GeSSe (P3m1), neutral S vacancy (site 2 of 2), 24-atom cell, from the pure elements | DFT (LDA) (remark: doubtful: it includes the strain energy of another functional's geometry) | formation energy 1.05 eV
Th₂Co₁₇ (R3̄m, no. 166), neutral Va_Th, 38-site supercell, μ_Co at the Co-rich limit | DFT-r2SCAN | formation energy 3.53 eV
SrCu₂Sb₂ (P4/nmm, no. 129), neutral Va_Sb (4-fold site), 30-atom host supercell, chemical potentials taken from the elemental phases | DFT-r2SCAN (remark: doubtful: it includes the strain energy of another functional's geometry) | formation energy 0.39 eV
Li₂CdPd (Fm3̄m, no. 225), neutral Pd_Cd, 32-atom host supercell, chemical potentials taken from the elemental phases | PW91 (remark: doubtful: it includes the strain energy of another functional's geometry) | formation energy -0.34 eV
GaNbO₄ (Pmc2₁, no. 26), neutral Va_O (site 2 of 4), 24-atom host supercell, chemical potentials taken from the elemental phases | DFT-PBEsol | formation energy 5.78 eV
BiSbTe₃, neutral Sb_Te (next to 3 Bi and 3 Sb) in a sheet, 20-atom host supercell, chemical potentials taken from the elemental phases | DFT-PBE (remark: doubtful: it includes the strain energy of another functional's geometry) | formation energy 1.18 eV
HfZr2TiO8 (C222), neutral O vacancy (next to 1 Ti and 2 Zr), 36-atom cell, from the pure elements | r²SCAN+rVV10 | formation energy 6.31 eV
WMoS2Te2 (P3m1), neutral W-on-Mo antisite, 24-atom cell, from the pure elements | MACE-MPA-0+D3(BJ) (machine-learned potential) | formation energy 0.33 eV
Pt5S2Se8 (P1), neutral Pt-on-Se antisite (site 8 of 8), 30-atom cell, from the pure elements | rVV10 | formation energy 0.99 eV
scheelite HfGeO₄, neutral Oᵢ, 24-atom host supercell, chemical potentials taken from the elemental phases | MS2 (remark: doubtful: it includes the strain energy of another functional's geometry) | formation energy 1.95 eV
ScCu2N2I (P-6m2), neutral Cu vacancy, 24-atom cell, from the pure elements | rev-vdW-DF2 | formation energy 0.90 eV
Al₅P₃As₂ (R3m, no. 160), neutral P_As (site 2 of 2), 30-atom host supercell, chemical potentials taken from the elemental phases | DFT-PBEsol | formation energy -0.31 eV
WTiSe2Te2 (P3m1), neutral Ti vacancy, 24-atom cell, from the pure elements | rev-vdW-DF2 | formation energy 3.16 eV
ZrTiC₂ (R3̄m, no. 166), neutral Ti_Zr, 28-atom host supercell, chemical potentials taken from the elemental phases | DFT-PBE (remark: doubtful: it includes the strain energy of another functional's geometry) | formation energy -0.03 eV
YSc₂AlN₄ (P2/m, no. 10), neutral Va_N (next to 1 Al, 3 Sc and 2 Y), 32-atom host supercell, chemical potentials taken from the elemental phases | DFT-r2SCAN | formation energy 3.86 eV
LuNiP (F4̄3m, no. 216), neutral Va_P, 24-atom host supercell, chemical potentials taken from the elemental phases | DFT-PBEsol | formation energy 4.67 eV